Computed values

ordered Ba0.5Sr0.5AlAs (space group Pm, no. 6) by DFT-PBEsol => calculated band gap E_g 0.00 eV